Calculated properties

Task: estimate the GGA-PBE result for Bi substituting for Ti in TiSiC2 (space group P63mc) (12.5% Bi).
Answer: unit cell dimension a 3.207 Å, c 10.89 Å, mean dopant–neighbour distance over the 4 closest atoms 2.240 Å and per-atom volume change ΔV/V0 2.514 %

Q: What does PBE+D3(BJ) give for InGa3Te2Se2 (space group P3m1)?
A: The unit cell dimension a is 3.995 Å and the c is 16.36 Å.